Task: estimate the optB88-vdW result for cubic Ni7Hg (Fm-3m, cubic).
Answer: ΔHf 0.17 eV atom⁻¹